crystal & symmetry & functional & formation enthalpy [eV per atom] \\
\hline
ZrHfN & P3m1 & r2SCAN & -1.35 \\